* Y6AgSi2S14 (space group P1): r2SCAN net magnetic moment μ 0.00 μ_B/atom
* Hf2Ir5GaB2 (space group P4/mbm): r2SCAN Ga 4p orbital occupancy per atom 2.4, EF-referenced center of mass of the occupied Ga 4p partial DOS -4.74 eV, B 2p orbital occupancy per atom 2.6, EF-referenced center of mass of the occupied B 2p partial DOS -5.75 eV